Simulation summary

DFT-r2SCAN predicts that melilite-type Ca<sub>2</sub>MgSi<sub>2</sub>O<sub>7</sub> has a hole effective mass m<sub>h</sub>* in the (001) plane of 21 mₑ and a hole effective mass along [001] of 1.6 mₑ.